Within r2SCAN+rVV10, H2 adsorbed on a full inhibitor layer of ethanol (bound by EtOH + OH* → C2H5O* + H2O; 3.4 per nm²) on model native oxide of W: a-WO$_{3}$, 4.1 OH nm⁻² (supercell area of 1.46 nm²) (remark: one patch of a glass that a learned potential made) is found to have a nearest-neighbor distance from the molecule's H to surface O of 2.69 angstrom and a sum of the Bader net atomic charges over the adsorbed molecule of 0.00 e.